DFT results

| Formula | System | Functional | Remark | Segregation energy at the most stable site, relative to a substitutional site in bulk Cu (negative = favorable segregation) [eV] |
|---|---|---|---|---|
| solute Ta atom at the [1-10] symmetric tilt CSL boundary Σ19(331) in FCC Cu | solute concentration at the boundary of 1 atom/1.11 nm² | DFT-PBEsol | the same calculation in r2SCAN missed its lab check | -0.53 |